Calculated properties

Calculations on the Ti<sub>2</sub>SnN (11-20) surface [R3m, #160] (9.2 Å film) with hybrid DFT (HSE06) yield a theoretical energy band gap of 0.00 eV.

With HSEsol, we obtain for the AuAgSb (110) surface [F-43m, #216] (4.5 Å film) a theoretical energy band gap of 0.00 eV.